{"compound": "ilmenite SnCdO₃", "space_group": "R3̄, #148", "method": "DFT (PBEsol)", "energy relative to the R32 structure [meV/atom]": -41.57}
{"compound": "orthorhombic SnZnO₃", "space_group": "Pnma, #62", "method": "DFT (PBEsol)", "energy relative to the R32 structure [meV/atom]": 15.14}
{"compound": "hexagonal AlTiO₃", "space_group": "P6₃/mmc, #194", "method": "SCAN", "remark": "doubtful: it includes the strain energy of another functional's geometry", "energy relative to the R32 structure [meV/atom]": 216.9}